DFT results

Within r2SCAN+rVV10, F4H7N (No. 161) is found to have a rms displacement along one axis at 0 K (N) of 0.079 Å, a rms displacement along one axis at 0 K (H) of 0.145 Å and a rms displacement along one axis at 0 K (F) of 0.091 Å.

monoclinic europium diiodide was studied in r2SCAN+rVV10, where its rms displacement along one axis at 0 K (Eu) equals 0.043 Å and its rms displacement along one axis at 0 K (I) equals 0.048 Å.

AlMoO7V (No. 62) was studied in r2SCAN, where its rms displacement along one axis at 0 K (Al) equals 0.044 Å, its rms displacement along one axis at 0 K (V) equals 0.040 Å, its rms displacement along one axis at 0 K (Mo) equals 0.033 Å and its rms displacement along one axis at 0 K (O) equals 0.063 Å.

MnO8Ta2Zn2 (No. 15) was studied in r2SCAN+U, where its rms displacement along one axis at 0 K (Zn) equals 0.043 Å, its rms displacement along one axis at 0 K (Mn) equals 0.044 Å, its rms displacement along one axis at 0 K (Ta) equals 0.028 Å and its rms displacement along one axis at 0 K (O) equals 0.055 Å.

La2LiO6Re (No. 14) was studied in r2SCAN, where its rms displacement along one axis at 0 K (Li) equals 0.089 Å, its rms displacement along one axis at 0 K (La) equals 0.035 Å, its rms displacement along one axis at 0 K (Re) equals 0.028 Å and its rms displacement along one axis at 0 K (O) equals 0.058 Å.

KCeS2 (R-3m) was studied in r2SCAN+rVV10, where its rms displacement along one axis at 0 K (K) equals 0.061 Å, its rms displacement along one axis at 0 K (Ce) equals 0.036 Å and its rms displacement along one axis at 0 K (S) equals 0.054 Å.

Within r2SCAN, AgCr4GaS8 (No. 216) is found to have a rms displacement along one axis at 0 K (Ag) of 0.043 Å, a rms displacement along one axis at 0 K (Ga) of 0.041 Å, a rms displacement along one axis at 0 K (Cr) of 0.042 Å and a rms displacement along one axis at 0 K (S) of 0.048 Å.

Within r2SCAN, AlAsO6Zn2 (No. 15) is found to have a rms displacement along one axis at 0 K (Zn) of 0.041 Å, a rms displacement along one axis at 0 K (Al) of 0.043 Å, a rms displacement along one axis at 0 K (As) of 0.032 Å and a rms displacement along one axis at 0 K (O) of 0.052 Å.

Ag2Cu2S4Ti (No. 121) was studied in r2SCAN, where its rms displacement along one axis at 0 K (Ag) equals 0.054 Å, its rms displacement along one axis at 0 K (Cu) equals 0.052 Å, its rms displacement along one axis at 0 K (Ti) equals 0.041 Å and its rms displacement along one axis at 0 K (S) equals 0.052 Å.

HO7P2Tl (No. 14) was studied in r2SCAN, where its rms displacement along one axis at 0 K (Tl) equals 0.033 Å, its rms displacement along one axis at 0 K (H) equals 0.145 Å, its rms displacement along one axis at 0 K (P) equals 0.045 Å and its rms displacement along one axis at 0 K (O) equals 0.067 Å.

Within r2SCAN+rVV10, MgHgCd2Se4 (I-42m) is found to have a rms displacement along one axis at 0 K (Mg) of 0.062 Å, a rms displacement along one axis at 0 K (Hg) of 0.048 Å, a rms displacement along one axis at 0 K (Cd) of 0.048 Å and a rms displacement along one axis at 0 K (Se) of 0.046 Å.

Within r2SCAN, HgAsO3 (P-31m) is found to have a rms displacement along one axis at 0 K (Hg) of 0.043 Å, a rms displacement along one axis at 0 K (As) of 0.033 Å and a rms displacement along one axis at 0 K (O) of 0.053 Å.

hafnium titanate (No. 2) was studied in r2SCAN, where its rms displacement along one axis at 0 K (Hf) equals 0.028 Å, its rms displacement along one axis at 0 K (Ti) equals 0.038 Å and its rms displacement along one axis at 0 K (O) equals 0.054 Å.

Within r2SCAN, Cu2O2SSeY2 (No. 99) is found to have a rms displacement along one axis at 0 K (Y) of 0.037 Å, a rms displacement along one axis at 0 K (Cu) of 0.058 Å, a rms displacement along one axis at 0 K (O) of 0.053 Å, a rms displacement along one axis at 0 K (Se) of 0.043 Å and a rms displacement along one axis at 0 K (S) of 0.052 Å.

Ba(SCN)Cl·H2O (Pnma) was studied in r2SCAN+rVV10, where its rms displacement along one axis at 0 K (Cl) equals 0.061 Å.

P2Se (P21/m) was studied in r2SCAN+rVV10, where its rms displacement along one axis at 0 K (P) equals 0.051 Å and its rms displacement along one axis at 0 K (Se) equals 0.047 Å.

Within r2SCAN, gallium metaphosphate (No. 14) is found to have a rms displacement along one axis at 0 K (Ga) of 0.037 Å, a rms displacement along one axis at 0 K (P) of 0.041 Å and a rms displacement along one axis at 0 K (O) of 0.060 Å.

Within r2SCAN, Gd2O11Ti4 (No. 15) is found to have a rms displacement along one axis at 0 K (Gd) of 0.032 Å, a rms displacement along one axis at 0 K (Ti) of 0.039 Å and a rms displacement along one axis at 0 K (O) of 0.056 Å.

Within r2SCAN, hexagonal tantalum disilicide is found to have a rms displacement along one axis at 0 K (Ta) of 0.026 Å and a rms displacement along one axis at 0 K (Si) of 0.046 Å.

Within r2SCAN+rVV10, Cd2SeS (I-42d) is found to have a rms displacement along one axis at 0 K (Cd) of 0.048 Å, a rms displacement along one axis at 0 K (Se) of 0.046 Å and a rms displacement along one axis at 0 K (S) of 0.054 Å.

AgF6MgZn (No. 15) was studied in r2SCAN, where its rms displacement along one axis at 0 K (Ag) equals 0.038 Å, its rms displacement along one axis at 0 K (Mg) equals 0.052 Å, its rms displacement along one axis at 0 K (Zn) equals 0.044 Å and its rms displacement along one axis at 0 K (F) equals 0.064 Å.

Within r2SCAN, rhombohedral lanthanum aluminum oxide is found to have a rms displacement along one axis at 0 K (La) of 0.032 Å, a rms displacement along one axis at 0 K (Al) of 0.041 Å and a rms displacement along one axis at 0 K (O) of 0.055 Å.

Within r2SCAN+rVV10, GePtS4 (No. 12) is found to have a rms displacement along one axis at 0 K (Pt) of 0.027 Å, a rms displacement along one axis at 0 K (Ge) of 0.040 Å and a rms displacement along one axis at 0 K (S) of 0.047 Å.

MgN2Ta (No. 141) was studied in r2SCAN, where its rms displacement along one axis at 0 K (Mg) equals 0.046 Å, its rms displacement along one axis at 0 K (Ta) equals 0.028 Å and its rms displacement along one axis at 0 K (N) equals 0.049 Å.

MgO10Pa4 (No. 87) was studied in r2SCAN, where its rms displacement along one axis at 0 K (Mg) equals 0.077 Å, its rms displacement along one axis at 0 K (Pa) equals 0.025 Å and its rms displacement along one axis at 0 K (O) equals 0.058 Å.

AgF6Ni (No. 14) was studied in r2SCAN+U, where its rms displacement along one axis at 0 K (Ag) equals 0.034 Å, its rms displacement along one axis at 0 K (Ni) equals 0.038 Å and its rms displacement along one axis at 0 K (F) equals 0.064 Å.

enargite-type copper thiophosphate was studied in r2SCAN, where its rms displacement along one axis at 0 K (Cu) equals 0.051 Å, its rms displacement along one axis at 0 K (P) equals 0.045 Å and its rms displacement along one axis at 0 K (S) equals 0.049 Å.

C2H12ClNNa2O8P2 (No. 11) was studied in r2SCAN+rVV10, where its rms displacement along one axis at 0 K (Na) equals 0.068 Å, its rms displacement along one axis at 0 K (C) equals 0.064 Å, its rms displacement along one axis at 0 K (P) equals 0.046 Å, its rms displacement along one axis at 0 K (O) equals 0.069 Å, its rms displacement along one axis at 0 K (N) equals 0.063 Å and its rms displacement along one axis at 0 K (H) equals 0.142 Å.

Cu3ScO6 (Cmmm) was studied in r2SCAN, where its rms displacement along one axis at 0 K (Cu) equals 0.036 Å, its rms displacement along one axis at 0 K (Sc) equals 0.049 Å and its rms displacement along one axis at 0 K (O) equals 0.053 Å.

F6PbZn (No. 148) was studied in r2SCAN, where its rms displacement along one axis at 0 K (Pb) equals 0.033 Å, its rms displacement along one axis at 0 K (Zn) equals 0.044 Å and its rms displacement along one axis at 0 K (F) equals 0.068 Å.

Within r2SCAN+U, AlCr2InO6 (No. 146) is found to have a rms displacement along one axis at 0 K (In) of 0.032 Å, a rms displacement along one axis at 0 K (Al) of 0.043 Å, a rms displacement along one axis at 0 K (Cr) of 0.035 Å and a rms displacement along one axis at 0 K (O) of 0.050 Å.

Within r2SCAN+rVV10, CdCsGdTe3 (No. 63) is found to have a rms displacement along one axis at 0 K (Cs) of 0.051 Å, a rms displacement along one axis at 0 K (Gd) of 0.039 Å, a rms displacement along one axis at 0 K (Cd) of 0.046 Å and a rms displacement along one axis at 0 K (Te) of 0.042 Å.